Computed values

Sn2GeSi21 (Cmm2); GGA-PBE; energy of mixing from GeSi7 and SnSi7 in the Cmm2 structure: 2.762 meV/atom